First-principles data

Compound  Case  Functional  Remark  Fe 4s character of the vertically ionized orbital [%]  N 2p character of the vertically ionized orbital [%]  Vacated-MO fraction outside the free atoms' occupied AO shells (vertical ionization) [%]  RMS radius of the orbital vacated by vertical ionization [Å]
gaseous Fe(iPr-amd)  name: (N,N'-diisopropylacetamidinato)iron  ωB97M-V//ωB97X-D3(BJ)  a ground state's spin is unsure  69  10  15  1.9